DFT results

GGA-PBE gives BiAgO2 (Pmc2_1) an orientationally averaged effective hole mass (harmonic average) of 0.821 m₀, a G_VRH of 12.46 GPa, a Young's modulus E in the Hill approximation of 34.20 GPa, an isotropic Poisson ratio (VRH) of 0.372 and a longitudinal wave velocity of the polycrystalline aggregate of 2.667 km s⁻¹.

BLYP predicts that a (11-20)-oriented Ga2CO surface (P3m1) (10.0 Å thick layer) (remark: doubtful) has an electronic DOS in a window of about ±0.2 eV centered on the Fermi energy of 0.092 states/eV per atom.